First-principles data

XeF2 adsorption complex on Si0.5Ge0.5(100)-(2x1) at an chlorine coverage of one atom per dimer atom, molecular adsorbate, areal density 0.82 nm⁻² by r2SCAN+rVV10 (remark: one random arrangement of the alloy; at best metastable, as a reacted form is lower in r2SCAN+rVV10) => minimum nonbonded F(ads)···Ge(surf) distance 2.98 Å, largest Xe-F bond length change, adsorbed minus free molecule 0.053 Å